Calculated properties

| crystal | system | method | remark | result |
|---|---|---|---|---|
| clean Pt(111) | ordered monolayer of the carboxylic acid C7H6O2 (R-COOH → RCOO* + ½ H2, R = phenyl), packing density 4.28 molecules/nm², 2 per supercell | BEEF-vdW on rev-vdW-DF2 geometries | this kind of calculation missed its lab check; such changes were mostly too negative | change in work function on coating -2.07 eV |
| Ge(111) with every atop Ge site capped by one H atom | ordered monolayer of the alkene C14H28 (Ge-H* + R-CH=CH2 → Ge-CH2CH2R*, R = dodecyl), packing density 4.81 molecules/nm², 2 per supercell | BEEF-vdW on rev-vdW-DF2 geometries | this kind of calculation missed its lab check; such changes were mostly too negative | change in work function on coating (the step in the vacuum level, with no band bending) -0.90 eV |
| clean Mo(110) | ordered monolayer of the phosphonic acid C6H2F5O3P (R-PO(OH)2 → RPO3H* + ½ H2, R = pentafluorophenyl), packing density 2.86 molecules/nm², 1 per supercell | r²SCAN+rVV10 on rev-vdW-DF2 geometries | this kind of calculation missed its lab check; such changes were mostly too negative | change in work function on coating -0.87 eV |
| bare AlN(10-10) surface | ordered monolayer of the carboxylic acid C5H10O2 (R-COOH → RCOO* + H*, R = butyl, H* on a surface anion), packing density 3.24 molecules/nm², 1 per supercell | r²SCAN+rVV10 on rev-vdW-DF2 geometries | this kind of calculation missed its lab check; such changes were mostly too negative | change in work function on coating (the step in the vacuum level, with no band bending) -1.50 eV |